First-principles data

substitutional Ga on the As site near the interface of Al2O3 on cation-terminated In0.5Ga0.5As(001), cation-terminated In0.5Ga0.5As(001)/Al2O3, lower face, interface 2, 0.7 Å inside the In0.5Ga0.5As, 2 Ga + 2 In site coordination by HISS (remark: one site in one model; shallow levels aren't counted; includes a wider rearrangement of the stack; the defect moves or rebonds away from this site) => stable charge with the Fermi level at the VBM of In0.5Ga0.5As 2 e, stable charge with the Fermi level at the CBM of In0.5Ga0.5As 0.00 e